DFT-PBE predicts that trigonal MgZnO₂ [P3m1] has a bulk elastic modulus of 121 GPa.
PET-OMAD-S (machine-learned potential) predicts that trigonal Y₃Sc₂InN₆ [P3m1] has a bulk elastic modulus of 175 GPa.
DFT-r2SCAN gives cubic NbNiSi [F4̄3m] a bulk elastic modulus of 189 GPa.
DFT (LDA) gives monoclinic Ni₃Sn₂Bi₂ [Cm] a bulk elastic modulus of 110 GPa.